{"formula": "ScSi₂TaO₈", "sg": "I4̄, #82", "xc": "WC", "calculated direct band gap [eV]": 3.586}
{"formula": "Sn₂Ge₃SiN₈", "sg": "R3m, #160", "case": "-1.5% strain applied along the [0001] axis", "xc": "r2SCANh", "calculated direct band gap [eV]": 2.876}